Simulation summary

Q: What does DFT (r2SCAN) give for Ba₂Au₄Zn₃Ge [P-4m2, No. 115]?
A: The ε_2 at 0.5 eV excluding the intraband (Drude) term is 75, the ε_2 at 0.75 eV excluding the intraband (Drude) term is 53, the ε_2 at 1 eV excluding the intraband (Drude) term is 42, the ε_2 at 1.25 eV excluding the intraband (Drude) term is 37, the ε_2 at 1.5 eV excluding the intraband (Drude) term is 28 and the ε_2 at 2 eV excluding the intraband (Drude) term is 20.

Q: What does r²SCAN+U give for BaCoRuO₆ [P312, No. 149]?
A: The effective mass of electrons is 2.00 m0.

Q: What does DFT (r2SCAN) give for La5Pd2Ge5 [C2/m]?
A: The EFG tensor eigenvalue V_zz for Pd is 18.1 ×10²¹ V/m², the asymmetry parameter η of the Pd EFG tensor is 0.12, the Pd quadrupolar coupling constant C_Q (absolute value) is 289 MHz and the highest Pd NQR frequency is 86.5 MHz.

Task: estimate the DFT (r2SCAN) result for Ca₂Cu₃AgAl₄ [P-4m2, No. 115].
Answer: absorption cross section per unit volume of a small sphere in water from 400 to 700 nm 30 μm²/μm³ and absorption cross section per unit volume of a small sphere in water from 700 to 1350 nm 3.4 μm²/μm³

Q: What does DFT (r2SCAN) give for La₂Ge₃ [Immm, No. 71]?
A: The unscreened Drude plasma frequency ħω_p is 2.80 eV, the smallest principal Drude plasma energy ħω_p is 2.29 eV, the lowest plasmon excitation energy is 13.57 eV, the plasmonic FOM (−Re ε/Im ε) at 633 nm is 0.04, the absorptance averaged over the solar spectrum in the opaque limit is 44 % and the visible transmittance T_vis at a film thickness of 10 nm is 22 %.

Q: What does DFT (r2SCAN) give for Sc4TiCu5 [P4/mmm]?
A: The average partial charge on scandium by Bader partitioning is 1.49 e, the average partial charge on titanium by Bader partitioning is 1.19 e and the average partial charge on copper by Bader partitioning is -1.43 e.

Task: estimate the DFT (r2SCAN) result for SrRhGa₆ [P4/mmm, No. 123] (remark: metallic, and in good metals electrons carry most of the heat).
Answer: carrier thermal conductivity at 300 K according to the Wiedemann–Franz law 34 W/(m K), ratio of bulk to shear moduli (K/G) 2.32, v_l 4.31 km s⁻¹, sound velocity v_T (shear mode) 2.25 km s⁻¹, average elastic wave velocity v_m 2.52 km s⁻¹, θ_Debye 281 K and minimum lattice thermal conductivity κ_min 0.69 W/(m K)

Q: What does DFT (r2SCAN) give for Zr₃NiIr₂GaAl₂ [Amm2, No. 38]?
A: The K_0 is 168 GPa.